InVO2F4 [P2/c, no. 13] by r2SCAN+rVV10 → ρ_calc 4.47 g cm⁻³, energy relative to competing phases 42 meV atom⁻¹, cohesive energy of the solid 4.82 eV per atom
NiSbO4 [Cmmm, no. 65], (010) surface plane by r2SCAN → work function Φ 7.3 eV